{"compound": "2H-tungsten(IV) telluride", "space_group": "P6₃/mmc", "method": "r2SCAN+rVV10", "mass density [g/cm^3]": 9.407, "⟨d_NN⟩ [Å]": 2.726, "cell parameter a [Å]": 3.545, "length of lattice vector c [Å]": 14.24, "min. NN distance for W [Å]": 2.726, "expt.": "WTe2 (Pmn21): density 9.4 g/cm³"}
{"compound": "CaPt2BP", "space_group": "I4mm", "method": "PBEsol", "average volume per atom [Å³ per atom]": 15}
{"compound": "LaAgSi", "space_group": "I4₁md", "system": "(001) in-plane biaxial strain of +2.4%", "method": "optB86b-vdW", "density of states within about 0.2 eV of the Fermi energy [states/eV per atom]": 0.809}
{"compound": "CsKO", "space_group": "R3m", "method": "MACE-MPA-0 (machine-learned potential)", "remark": "doubtful: it relaxed to a cell whose proportions differ from the given one's by over 8%", "isotropic shear modulus μ (Hill approximation) [GPa]": 3.27, "Young's modulus E in the Hill approximation [GPa]": 8.58, "C11 [GPa]": 25.35, "C12 [GPa]": 11.45, "C13 [GPa]": 2.22, "C33 [GPa]": 6.15}
{"compound": "Ba₃GeO₅", "space_group": "P4̄3m", "method": "r2SCAN+D3(BJ)-ATM", "remark": "doubtful", "hole eff. mass (directional harmonic avg.) [m₀]": 1.070}
{"compound": "HfZrS₃Te", "space_group": "P3m1", "method": "vdW-DF2", "density of states within about 0.2 eV of the Fermi energy [states/eV per atom]": 0.277}
{"compound": "ZnN₆", "space_group": "P2₁/c", "system": "(100) in-plane biaxial strain of +1%", "method": "r2SCAN+D3(BJ)", "average volume per atom [Å³ per atom]": 14}
{"compound": "Y₂Sc₃In₂N₇", "space_group": "R3m", "system": "(0001) biaxial strain, ε_∥ = -4.5%, ε_⊥ = 0", "method": "HSE06", "computed bandgap [eV]": 1.3}
{"compound": "Ba₂Ga₄Te₅Se₃", "space_group": "Pm", "method": "HSE06", "mass density [g/cm^3]": 5.041, "⟨d_NN⟩ [Å]": 2.644, "cell parameter a [Å]": 6.616, "unit-cell parameter b [Å]": 11.97, "length of lattice vector c [Å]": 6.689, "conventional unit cell angle β [°]": 117.3}
{"compound": "ordered Sn₀.₅Ge₀.₂₅Si₀.₂₅", "space_group": "C2", "method": "r2SCAN", "remark": "without LO-TO splitting", "top zone-centre optical mode [cm^-1]": 432}
{"compound": "InAlN2", "space_group": "P3m1", "system": "-0.75% uniaxial strain along [0001]", "method": "PBEsol on HSE06 bands + SOC", "300 K electron mobility averaged over x, y and z [cm2/V·s]": 805.5, "electron mobility parallel to the applied stress at 300 K [cm2/V·s]": 723.3, "average μ_e perpendicular to the stress direction at T = 300 K [cm2/V·s]": 846.6, "hole mobility at 300 K averaged over x, y and z [cm2/V·s]": 32.29, "μ_p (∥ stress, 300 K) [cm2/V·s]": 0.570, "average hole mobility perpendicular to the stress at 300 K [cm2/V·s]": 48.15}
{"compound": "AgCuZnSiSe4", "space_group": "I-4", "method": "PET-MAD-S 1.6 (machine-learned potential)", "lowest zone-center optical phonon frequency (negative if imaginary) [cm^-1]": 46.41}
{"compound": "In₄AuAs₅", "space_group": "Imm2", "method": "MACE-MPA-0 (machine-learned potential)", "average volume per atom [Å³ per atom]": 29}
{"compound": "CuIr₂", "space_group": "P3̄m1", "method": "PBEsol", "C13 [GPa]": 160.4, "C33 [GPa]": 493.9, "C44 [GPa]": 108.7, "direction-averaged ω_p [eV]": 7.441, "basal-plane Drude plasma energy ħω_p [eV]": 7.619, "c-axis unscreened plasma energy [eV]": 7.069}
{"compound": "BaCuZnIn", "space_group": "R3m", "method": "PBEsol", "density of states within about 0.2 eV of the Fermi energy [states/eV per atom]": 0.697, "Fermi velocity averaged over the Fermi surface [10⁵ m/s]": 4.247}
{"compound": "PbCdSn₂Se₄", "space_group": "P2/m", "system": "(001) in-plane biaxial strain of -0.8%", "method": "LDA", "remark": "without LO-TO splitting", "top zone-centre optical mode [cm^-1]": 155}
{"compound": "Ta₂WTi", "space_group": "Fm3̄m", "system": "in the Ta₂WCu lattice", "method": "PBEsol", "remark": "without LO-TO splitting", "top zone-centre optical mode [cm^-1]": 248}
{"compound": "Gd₃RbNa₂S₆", "space_group": "C2/m", "method": "HSE06", "total magnetic moment per atom [Bohr magnetons per atom]": 1.8}
{"compound": "Li₂CaSe₂", "space_group": "P3̄m1", "method": "PBEsol+D3(BJ)", "average volume per atom [Å³ per atom]": 20}
{"compound": "Zn₄InGaO₇", "space_group": "P6₃/mmc", "system": "under uniaxial strain of +1% in the [11̄00] direction", "method": "PBEsol", "remark": "doubtful", "ε_s": 11}
{"compound": "LaIrBiO₆", "space_group": "P312", "method": "optB88-vdW", "density of states within about 0.2 eV of the Fermi energy [states/eV per atom]": 0.548, "spin polarization ratio near the Fermi energy [%]": -39.95, "maximum atom-resolved spin moment [Bohr magnetons]": 0.516}
{"compound": "AlGa₂B₆", "space_group": "R3̄m", "method": "WC", "density of states within about 0.4 eV of the Fermi energy [states/eV per atom]": 0.145}
{"compound": "chalcopyrite CGSe", "space_group": "I4̄2d", "system": "1 GPa", "method": "PBEsol", "lowest zone-center optical phonon frequency (negative if imaginary) [cm^-1]": 61.75, "mean phonon thermal conductivity κ_ph at a temperature of 300 K [W/(m·K)]": 10.34, "in-plane (⊥ c) lattice thermal conductivity at 300 K [W/(m·K)]": 10.16, "lattice thermal conductivity κ_L along c at 300 K [W/(m·K)]": 10.71, "direction-averaged lattice contribution to the thermal conductivity at 300 K with every element isotopically pure [W/(m·K)]": 10.47}
{"compound": "In₂AlBSb₄", "space_group": "Amm2", "method": "PBEsol", "polycrystalline transverse sound velocity [km s⁻¹]": 2.175, "elastic-constant Debye temperature T_D [K]": 236.2}
{"compound": "WMo3", "space_group": "Immm", "method": "EAM (force field)", "lowest zone-center optical phonon frequency (negative if imaginary) [cm^-1]": 146.1}
{"compound": "titanium triselenide", "space_group": "P2₁/m", "system": "+1.2% shear deformation between [010] and [100]", "method": "HSE06+D3(BJ)", "computed lowest direct bandgap [eV]": 0.715}
{"compound": "rubidium dibromoiodate", "space_group": "P6₃/mmc", "method": "DD-RSH-CAM", "computed bandgap [eV]": 4.9}
{"compound": "Cs₂Li₄AsSb", "space_group": "Pmm2", "method": "PBEsol", "average electron effective mass [m₀]": 0.22}
{"compound": "RbK₃Zn₂As₂H₂", "space_group": "Pm", "system": "ε = -3.6% along [001], all other strain components zero", "method": "r2SCAN", "lowest zone-center optical phonon frequency (negative if imaginary) [cm^-1]": 49.62, "average electronic part of the relative permittivity": 5.227, "orientationally averaged refractive index in the long-wavelength limit": 2.286}
{"compound": "MoO2I2", "space_group": "C2/c", "method": "r2SCAN", "density of states within about 0.2 eV of the Fermi energy [states/eV per atom]": 0.143}
{"compound": "GaAl₄PAs₄", "space_group": "Imm2", "system": "6 GPa", "method": "HSE06", "computed bandgap [eV]": 2.0}
{"compound": "HgSnBiAs", "space_group": "I212121", "method": "LDA", "density of states within about 0.2 eV of the Fermi energy [states/eV per atom]": 0.122}